DFT results

Calculations on KMg(NH)(NH2) in Pnma, No. 62 with r²SCAN yield an average QTAIM charge of K of 0.81 e, an average QTAIM charge of Mg of 1.69 e, an average QTAIM charge of N of -1.67 e and an average QTAIM charge of H of 0.28 e. Calculations on NaTl2RhF6 in Fm-3m, No. 225 with r²SCAN yield an average QTAIM charge of Na of 0.91 e, an average QTAIM charge of Tl of 0.89 e, an average QTAIM charge of Rh of 1.65 e and an average QTAIM charge of F of -0.72 e. With r²SCAN, we obtain for CaCoIn5 in P4/mmm an average QTAIM charge of Ca of 1.27 e, an average QTAIM charge of Co of -0.44 e and an average QTAIM charge of In of -0.17 e. With r²SCAN+U, we obtain for Ba5Co5O13Cl in C2/m an average QTAIM charge of Ba of 1.60 e, an average QTAIM charge of Co of 1.58 e, an average QTAIM charge of Cl of -0.80 e and an average QTAIM charge of O of -1.16 e. Calculations on Na2SnH2F8 in C2/m with r²SCAN yield an average QTAIM charge of Na of 0.92 e, an average QTAIM charge of Sn of 2.84 e, an average QTAIM charge of H of 0.76 e and an average QTAIM charge of F of -0.77 e. Calculations on Y2Ga3Ge2 in C2/m, No. 12 with r²SCAN yield an average QTAIM charge of Y of 1.57 e, an average QTAIM charge of Ga of -0.33 e and an average QTAIM charge of Ge of -1.07 e. Calculations on Cu4ZnSn in F-43m, No. 216 with r²SCAN yield an average QTAIM charge of Cu of -0.16 e, an average QTAIM charge of Zn of 0.37 e and an average QTAIM charge of Sn of 0.29 e. With r²SCAN, we obtain for LaMg4In2 in P42/mnm, No. 136 an average QTAIM charge of La of 1.38 e, an average QTAIM charge of Mg of 1.14 e and an average QTAIM charge of In of -2.97 e.